{"formula": "MgNi₅", "sg": "Cmmm, orthorhombic", "xc": "SOGGA", "computed band gap E_g [eV]": 0.00}
{"formula": "WP2", "sg": "Cmc21", "case": "Co substituting for W, 1 in 12", "xc": "r²SCAN", "N(E) within ~0.4 eV of E_F [states/eV per atom]": 0.212}
{"formula": "Zr₃Pt₂Ni", "sg": "P2₁/m, monoclinic", "xc": "HSE", "N(E) within ~0.4 eV of E_F [states/eV per atom]": 0.542}
{"formula": "TlHfS₂F", "sg": "P2₁/m, monoclinic", "xc": "SevenNet-l3i5 (machine-learned potential)", "ΔE_f [eV per atom]": -1.79}
{"formula": "TaMoAs₂", "sg": "P-3m1, trigonal", "case": "Ti incorporated on the Mo sublattice, 1/9 substitution", "xc": "SCAN+rVV10", "N(E) within ~0.4 eV of E_F [states/eV per atom]": 0.409}
{"formula": "La₂NiGa₆", "sg": "Fm-3m, cubic", "xc": "GGA-PBEsol", "atomic volume [Å³ per atom]": 19.1}
{"formula": "GaAlAsSb (010)", "sg": "Pmm2, orthorhombic", "case": "thickness t = 14.6 Å", "xc": "HSE", "computed smallest direct gap [eV]": 1.449}
{"formula": "Cs₃RbPd₂H₈", "sg": "P-4, tetragonal", "xc": "GGA-PBEsol", "remark": "doubtful", "hole eff. mass (directional harmonic avg.) [m₀]": 7.668}
{"formula": "InAl₃P₂Sb₂ (11-20)", "sg": "P3m1, trigonal", "case": "thickness t = 10.4 Å", "xc": "HSE", "computed smallest direct gap [eV]": 1.740}
{"formula": "ScSeS", "sg": "P21", "case": "(100) surface, 14.7 Å film", "xc": "r²SCAN+D3(BJ)-ATM", "remark": "doubtful: the cells may differ in a second way, such as a distortion that only some of them made, so their differences needn't come from the stated change", "computed band gap E_g [eV]": 0.90}
{"formula": "MgAl₂O₄", "sg": "R3m, rhombohedral", "measured": "MgAl2O4 (spinel, Fd-3m): refractive index = 1.718 (at 589 nm)", "xc": "G0W0+BSE", "index of refraction at 589 nm (excitons included)": 1.714}
{"formula": "RuRh₃ (0001)", "sg": "P6₃/mmc, hexagonal", "case": "thickness t = 4.3 Å", "xc": "HSE", "vacuum work function [eV]": 5.25}
{"formula": "B₃Si", "sg": "Imma, orthorhombic", "case": "Ni incorporated on the Si sublattice (site 1 of 2), 1/8 substitution", "xc": "HSE", "energy of substitution [eV]": 1.98}
{"formula": "kingstonite (Rh3S4)", "sg": "C2/m", "case": "neutral Rh-on-S antisite (site 2 of 4), 42-atom cell", "xc": "HISS", "N(E) within ~0.4 eV of E_F [states/eV per atom]": 0.183}
{"formula": "Sr₄P₂ClBr", "sg": "P2/m, monoclinic", "case": "neutral P vacancy defect (site 2 of 2), 32-atom supercell, referenced to the pure elements", "xc": "GGA-PBEsol", "defect formation energy [eV]": 3.57}
{"formula": "V2Al3", "sg": "P4/m", "xc": "r²SCAN", "N(E) within ~0.2 eV of E_F [states/eV per atom]": 0.632}